DFT results

CaScCo2Pb2 (space group P-3m1, trigonal); HSE; volume 20.8 Å³ per atom
SbAlF6 (space group R-3, rhombohedral); GGA-PBEsol (remark: doubtful); hole mass (harmonic mean over directions) 3.613 m_e
Cs3TeO4F (space group P-43m, cubic), (111) biaxial strain, ε = +1.5%; HSEsol+SOC; calculated smallest direct gap 4.938 eV
Ga2AlN3 (space group I-4m2, tetragonal), at a pressure of 5 GPa; PET-OMAD-S (machine-learned potential); mean lattice thermal conductivity at 300 K 120.5 W/(m K); lattice thermal conductivity across the c axis at 300 K 133.3 W/(m K); mean lattice thermal conductivity at 300 K with a single isotope of each element 132.2 W/(m K)
V2In (space group I4/mmm), +1.5% uniaxial strain along [001]; vdW-DF-cx; volume 15.9 Å³ per atom
AlGaN2 (space group R3m, rhombohedral); HSE; calculated band gap 3.91 eV
Hf4TaNbC6 (space group C2/m, monoclinic); r2SCAN+rVV10+SOC; volume 11.9 Å³ per atom
BaCuSn3 (space group I4mm, tetragonal), (100) biaxial strain, ε = +1%; r2SCAN+SOC; density of states within about 0.2 eV of the Fermi level 0.239 states/eV per atom
Mg2CdHg4S7 (space group R3m, rhombohedral), (0001) biaxial strain, ε = +1.5%; AM05; energy relative to the unstrained cell 3.288 meV/atom; mean in-plane stress, positive in tension 1.405 GPa
Ti4Zn (space group I4/mmm, tetragonal), (100) biaxial strain, ε = +2.4%; GGA-PBEsol; volume 16.4 Å³ per atom
In2Al3As3P2 (space group Imm2), at 4 GPa; r²SCAN; calculated smallest direct gap 1.573 eV
NaGeO6I (space group P312), -1% biaxial strain in the (0001) plane; r²SCAN (remark: without LO-TO splitting); highest zone-center phonon 728 cm⁻¹
Al5As2Sb3 (space group R-3m, rhombohedral), (11-20) biaxial strain, ε = -3%; optB86b-vdW; volume 20.9 Å³ per atom
Ga4AsSb3 (space group Pmm2, orthorhombic); GGA-PBEsol; formation energy -0.15 eV per atom
Al2NP (space group P3m1, trigonal), at a pressure of 3 GPa; mBEEF (remark: doubtful: the gap is so narrow that the bands may be crossed or inverted); calculated smallest direct gap 0.071 eV
Ba3GeO5 (space group P-43m, cubic); r2SCAN+D3(BJ) (remark: doubtful); hole mass (harmonic mean over directions) 1.080 m_e